Computed values

| crystal | space group | case | method | remark | electron band mass [m0] |
|---|---|---|---|---|---|
| cubic double perovskite Ba₂CaMoO₆ | - | -3% biaxial strain in the (001) plane | SCAN | - | 0.89 |
| BaSrHf₂O₆ | No. 225 | - | MS2 | - | 0.47 |
| ordered Sn₀.₂₅Ge₀.₇₅O₂ | No. 65 | -2.4% uniaxial strain along [010] | revPBE+D3(BJ) | - | 0.20 |
| Sc₂LuAlO₆ | No. 146 | - | PW91 | - | 1.94 |
| Sc₂MnGeTe₅ | No. 156 | - | r²SCAN | - | 0.56 |
| NaBiHfTiO₆ | No. 216 | - | GGA-PBEsol | doubtful | 0.28 |
| GeSiN2O | Cc | - | GGA-PBE | - | 0.44 |
| GeSi₅C₆ | No. 156 | on the lattice of PbSi5C6 | GFN1-xTB (tight binding) | - | 0.69 |
| Sn3GeO4 | Cm | - | GGA-PBEsol | doubtful: the cell's symmetry or starting geometry may have kept it from a lower structure | 0.32 |
| ordered ZnSe₀.₅Te₀.₅ | No. 6 | -0.75% biaxial strain in the (001) plane | r²SCAN | - | 0.12 |
| Sc₂AlN₃ | No. 119 | - | r²SCAN | - | 0.69 |
| Pb₂InNbO₆ | No. 38 | +1% biaxial strain in the (100) plane | mBJ | - | 0.98 |